Calculated properties

1. La2Ir3ZnAs4 (P-4m2): DFT (r2SCAN) Bader volume averaged over La sites 20.9 Å³, Bader volume averaged over Ir sites 21.3 Å³, Bader volume averaged over Zn sites 13.7 Å³, Bader volume averaged over As sites 17.8 Å³
2. CrCo2ZnC (P4/mmm): DFT (r2SCAN) interband part of Im ε(ω) at a photon energy of 3 eV 11, interband part of Im ε(ω) at a photon energy of 5 eV 8.1
3. NaAg2YCl6 (R3): r2SCAN+rVV10 Bader volume averaged over Na sites 8.9 Å³, Bader volume averaged over Ag sites 20.1 Å³, Bader volume averaged over Y sites 13.9 Å³, Bader volume averaged over Cl sites 30.5 Å³
4. CsZrSe2F (#11): r2SCAN+rVV10 nearest-neighbour bond length d(Zr–F) 1.99 Å, nearest-neighbour bond length d(Zr–Se) 2.63 Å, nearest-neighbour bond length d(Cs–F) 2.88 Å